ZnNi2La2 in C2/c, No. 15 by r2SCAN -> energy of formation -0.3 eV per atom
Y20Ge12C in P2/m, No. 10 by r2SCAN -> energy of formation -0.9 eV per atom
AgLaSrTe2Se in Cmcm, No. 63 by r2SCAN+rVV10 -> energy of formation -1.6 eV per atom
Al3PdSc4 in P4/mmm, No. 123 by r2SCAN -> energy of formation -0.6 eV per atom
Ag15Pd2Ba2 in R-3m, No. 166 by r2SCAN -> energy of formation -0.1 eV per atom
Al2ZrY in Pmmm, No. 47 by r2SCAN -> energy of formation -0.4 eV per atom
Li4CaCu3F12 in Im-3 by r2SCAN+U -> energy of formation -2.8 eV per atom
In4PdIrSr2 in Amm2, No. 38 by r2SCAN -> energy of formation -0.6 eV per atom
Ni3InSn2 in P6/mmm by r2SCAN -> energy of formation -0.2 eV per atom
ThLi8Se6 in R-3, No. 148 by r2SCAN -> energy of formation -1.5 eV per atom
Mg3ZrRh3 in Cmmm by r2SCAN -> energy of formation -0.6 eV per atom
SnTl2I4 in Cmmm, No. 65 by r2SCAN+rVV10 -> energy of formation -0.6 eV per atom